We ran r²SCAN on BaLi2S4Si [I-42m, #121] and found that its maximum thickness-extensional electromechanical coupling k_t² is 0.8 %, its piezoelectric charge coefficient d_33 along the direction of its maximum is 3.7 pC/N, its maximum longitudinal piezoelectric stress coefficient is 0.21 C/m², its largest thin-film transverse piezoelectric coefficient e31,f is 0.34 C/m², its largest g_33 over all crystal orientations is 47.9 mV m/N and its largest ratio of the squared effective piezoelectric coefficient e31,f to the absolute permittivity is 1.4 GPa.
We ran r²SCAN on VO2F [P1] and found that its maximum thickness-extensional electromechanical coupling k_t² is 53.1 %, its piezoelectric charge coefficient d_33 along the direction of its maximum is 54.1 pC/N, its maximum longitudinal piezoelectric stress coefficient is 2.11 C/m², its largest g_33 over all crystal orientations is 326.5 mV m/N, its hydrostatic piezoelectric coefficient d_h is 38.0 pC/N and its largest shear component of the piezoelectric tensor d_ij is 78.0 pC/N.
We ran r²SCAN+rVV10 on the lanthanum gallium nitride LaGaN2 [I-42d, #122] and found that its maximum thickness-extensional electromechanical coupling k_t² is 4.1 %, its piezoelectric charge coefficient d_33 along the direction of its maximum is 16.5 pC/N, its maximum longitudinal piezoelectric stress coefficient is 1.44 C/m², its largest g_33 over all crystal orientations is 57.0 mV m/N, its hydrostatic piezoelectric coefficient d_h is 0.0 pC/N and its largest shear component of the piezoelectric tensor d_ij is 58.6 pC/N.
We ran r²SCAN on IO3Tl [R3m, #160] and found that its maximum thickness-extensional electromechanical coupling k_t² is 42.7 %, its piezoelectric charge coefficient d_33 along the direction of its maximum is 58.2 pC/N, its maximum longitudinal piezoelectric stress coefficient is 1.73 C/m², its largest g_33 over all crystal orientations is 309.1 mV m/N, its hydrostatic piezoelectric coefficient d_h is 46.5 pC/N and its largest shear component of the piezoelectric tensor d_ij is 86.2 pC/N.
When BBaFO3Zn [P-6, #174] is calculated with r²SCAN, the maximum thickness-extensional electromechanical coupling k_t² is 0.5 %, the piezoelectric charge coefficient d_33 along the direction of its maximum is 3.2 pC/N, the maximum longitudinal piezoelectric stress coefficient is 0.25 C/m², the largest g_33 over all crystal orientations is 40.3 mV m/N, the hydrostatic piezoelectric coefficient d_h is 0.0 pC/N and the largest shear component of the piezoelectric tensor d_ij is 6.4 pC/N.
When the cesium beryllium chloride CsBe2Cl5 [P31m, #157] is calculated with r²SCAN+rVV10, the maximum thickness-extensional electromechanical coupling k_t² is 5.6 %, the piezoelectric charge coefficient d_33 along the direction of its maximum is 10.3 pC/N, the maximum longitudinal piezoelectric stress coefficient is 0.23 C/m², the largest thin-film transverse piezoelectric coefficient e31,f is 0.13 C/m², the largest g_33 over all crystal orientations is 251.0 mV m/N and the largest ratio of the squared effective piezoelectric coefficient e31,f to the absolute permittivity is 0.4 GPa.
We ran r²SCAN on Na2CdSnS4 [I-42m] and found that its maximum thickness-extensional electromechanical coupling k_t² is 2.6 %, its piezoelectric charge coefficient d_33 along the direction of its maximum is 19.1 pC/N, its maximum longitudinal piezoelectric stress coefficient is 0.29 C/m², its largest g_33 over all crystal orientations is 275.0 mV m/N, its hydrostatic piezoelectric coefficient d_h is 0.0 pC/N and its largest shear component of the piezoelectric tensor d_ij is 46.1 pC/N.
We ran r²SCAN+rVV10 on Ag2IF·H2O [P2_1, #4] and found that its maximum thickness-extensional electromechanical coupling k_t² is 0.8 %, its piezoelectric charge coefficient d_33 along the direction of its maximum is 4.2 pC/N, its maximum longitudinal piezoelectric stress coefficient is 0.23 C/m², its largest thin-film transverse piezoelectric coefficient e31,f is 0.08 C/m², its largest g_33 over all crystal orientations is 49.6 mV m/N and its largest ratio of the squared effective piezoelectric coefficient e31,f to the absolute permittivity is 0.1 GPa.